{"formula": "Al2CoFeMn2", "sg": "P4mm", "xc": "N12", "total magnetic moment per atom [μB per atom]": 0.6}
{"formula": "Zr6FeCo5", "sg": "Cmmm", "case": "(010) surface, 20.0 Å film", "xc": "HSE06", "total magnetic moment per atom [μB per atom]": 0.4}
{"formula": "Cu2Pd8Fe", "sg": "C2/m", "xc": "HSE12s", "remark": "doubtful: the cells may be in different spin or electronic states, so their differences needn't come from the stated change", "total magnetic moment per atom [μB per atom]": 0.5}
{"formula": "RuV", "case": "(110) thin film, t ≈ 8 Å, outermost Ru atoms replaced with Cu", "xc": "r²SCAN", "total magnetic moment per atom [μB per atom]": 0.7}
{"formula": "Al3Co4Fe", "sg": "P4/mmm", "xc": "PBEsol+SOC", "total magnetic moment per atom [μB per atom]": 0.6}
{"formula": "GaRhVTi", "sg": "F-43m", "case": "(110)-oriented surface, slab thickness = 6.5 Å", "xc": "r2SCAN+D3(BJ)-ATM", "total magnetic moment per atom [μB per atom]": 0.8}
{"formula": "FePt5", "sg": "P-62m", "xc": "r2SCAN+rVV10", "total magnetic moment per atom [μB per atom]": 0.9}
{"formula": "CrOCl", "sg": "Pmmn", "case": "sheet, 1 layer", "xc": "LDA+U", "total magnetic moment per atom [μB per atom]": 1.0}
{"formula": "MnFe3Ni2", "sg": "P4mm", "case": "(110) surface, 4.0 Å film", "xc": "r²SCAN", "total magnetic moment per atom [μB per atom]": 2.5}
{"formula": "Cu4MnSc5", "sg": "P4/mmm", "xc": "HSE06", "total magnetic moment per atom [μB per atom]": 0.4}
{"formula": "CoCrAs2", "sg": "Pmn21", "xc": "LDA", "total magnetic moment per atom [μB per atom]": 0.6}
{"formula": "PtGdP", "sg": "P-6m2", "case": "(11-20)-oriented surface, slab thickness = 8.2 Å", "xc": "HSE06", "total magnetic moment per atom [μB per atom]": 2.4}